DFT results

crystal, system, theory, remark, result
the gas-phase reaction HfCp2Cl2 → HfCp2Cl + Cl, -, a collision-limit estimate on r2SCAN-D4//PBE0-D3(BJ) with Lindemann falloff, not checked against measurements, log10 of the upper limit to the rate constant in s⁻¹ at 300 °C in 100 Pa of N2 -23.6
(CH3)3CNH2* dissociation to CH3C(CH3)CH3* + NH2* on β-Mo2N(001) (Mo/N termination), -, rev-vdW-DF2, -, "carbon-nitrogen distance in the activated complex (bond being broken) 2.39 Å; imaginary frequency of the transition state (magnitude, rigid slab) 187 1/cm; q_Bader(ads) at the TS -0.39 e; ZPE correction to the forward barrier -0.21 eV"
amorphous HfO2 surface with an OH density of 6.7 nm⁻², "reaction O-H* + HfCp(NMe2)3 → O-Hf(C5H5)(NMe2)2* + HNMe2 (HfCp(NMe2)3 = (cyclopentadienyl)tris(dimethylamido)hafnium) at a full inhibitor layer of (dimethylamino)trimethylsilane (bound by SiMe3(NMe2) + H* → SiC3H9* + C2H7N; 2.5 per nm²), 1.19 nm² cell", ωB97M-V//r2SCAN+rVV10, "not checked against measurements; a surface atom is drawn up, over an unknown barrier; one patch of a glass that a learned potential made", reaction energy from the separated reactants to the adsorbed products 0.03 eV
a-In-Ga-O (In:Ga = 3:1) containing an O_i defect, "at a site where it rests at charge 0 as a peroxide ion, with O bonded to In at 2.16 Å, In at 2.25 Å, In at 2.45 Å, and O bonded to Ga at 2.01 Å, In at 2.10 Å, Fermi level at the conduction band minimum, against ½O2", HISS, "a learned potential made the glass; not checked against measurements, and a related check on crystals missed; one site in one model", formation energy at charge 0 0.71 eV; formation energy at charge -2 -1.25 eV